First-principles data

Q: What does BEEF-vdW + harmonic transition-state theory on rescaled rev-vdW-DF2 geometries and vibrations give for fluorine ingress at the Si/Ti-terminated (0001) face of Ti5Si3 (2.1 F/nm², most stable site at depth ≤ 2.15 Å → most stable site at 2.15–4.3 Å depth) (remark: not checked against measurements; not fully relaxed)?
A: The log₁₀[k(200 °C)/s⁻¹] is -5.6, the log₁₀[k(300 °C)/s⁻¹] is -2.4 and the log₁₀[k(400 °C)/s⁻¹] is -0.2.

Q: What does transition-state theory on r2SCAN+rVV10 give for the reaction Si-O + NH3 → Si-NH2 + H-O of one molecule with one Si-O bond in densified a-SiO2 (at one Si–O–Si linkage of 138°, 1.63 Å breaking bond selected for a low-energy final state, target Si bonded to 4 O, leaving O to 2 Si) (remark: not checked against measurements; the glass is a bond-switching model; other bonds change too; may be several orders of magnitude too high; includes the molecule's move from another atom, where it may react more easily; no tunnelling or back reaction)?
A: The log10 of the reaction rate constant k in s⁻¹ at 25 °C, starting from the molecular precursor state beside the bond is -0.3.